ωB97M-V/SMD//B3LYP-D4 predicts that the aqueous cleavage of the Al-N bond of AlF2(H2O)-NHAl(OH)2(H2O) (a cluster model of AlN) by H3PO4 (3 further explicit waters, etchant at 1 mol/L, a path on which the metal first binds the new group) (remark: this method missed its lab check; rough, as its top isn't a saddle; the metal has fewer neighbors than in many solids, so may react far more easily than its film; the metal may hold too few waters; ωB97M-V's barriers on metals are below measured ones; forms with a further bridge, which can be much lower, were left out) has a Gibbs energy barrier at 25 °C (largest rise from the reactants or any minimum reached first) of 55.8 kJ/mol and a log10 of the Eyring rate per bond in s⁻¹ (25 °C, 1 mol/L of etchant) of 3.0.